First-principles data

Calculations on a free-standing (011) film of 8 cation layers cut from non-polar orthorhombic (Pbcn) Hf0.5Zr0.5O2 (indexed on a 4.9 × 5.7 × 5.2 Å cell, Hf and Zr in alternate planes, with 2 H2O taken up on each face per 38 Å² cell) with one-shot HSE06 on r²SCAN+rVV10 orbitals and geometries (remark: the same calculation in r2SCAN+rVV10 missed its lab check; it may have no barrier to the lower form; only metastable) yield a surface formation energy (mean of both faces, relative to the crystal and free H2O at 0 K) of 0.37 J/m^2 and an energy of adsorption on the initially bare film, per H₂O (negative when energetically favoured) of -1.467 eV.